With DD-PBE0 on HSE06 geometries, we obtain for substitutional As neighboring substitutional Zn in c-Si (charge 0, spin 1/2, about Cs symmetry, nucleus: Si with 4 Si at 2.36 to 2.37 Å, 2.36 Å from the atom with the most spin, mean of 2 alike) a net spin on the atom (in its Voronoi cell) of 0.037 electrons.
With r2SCAN on HSE06 geometries, we obtain for Co at an interstitial site in monoclinic HfO2 (P21/c, No. 14) (charge +3, spin 1, about Ci symmetry, nucleus: Hf with 7 O at 2.01 to 2.30 Å, 4.72 Å from the atom with the most spin, mean of 2 alike) a net spin on the atom (in its Voronoi cell) of 0.003 electrons.
Calculations on Pt on Si's site in beta-Si3N4 (P63/m) (charge +1, spin 1/2, about Cs symmetry, nucleus: Si with 4 N at 1.71 to 1.74 Å, 3.15 Å from the atom with the most spin) with r2SCAN on HSE06 geometries yield a net spin on the atom (in its Voronoi cell) of 0.004 electrons.
With DD-PBE0 on HSE06 geometries, we obtain for Cr incorporated on the Si sublattice in α-quartz SiO2 (charge +1, spin 1/2, about C2 symmetry, nucleus: Cr with 4 O at 1.67 to 1.68 Å, part of the defect and with the most spin) a net spin on the atom (in its Voronoi cell) of 1.008 electrons.
With DD-PBE0 on HSE06 geometries, we obtain for P incorporated on the Si sublattice neighboring a Si-site vacancy in 4H-SiC (P63mc, No. 186) (4H polytype, charge -2, spin 1/2, on the hexagonal site of Si and the quasi-cubic site of Si, about C1 symmetry, nucleus: P with 4 C at 1.70 to 1.85 Å, part of the defect, 3.73 Å from the atom with the most spin) a net spin on the atom (in its Voronoi cell) of 0.000 electrons.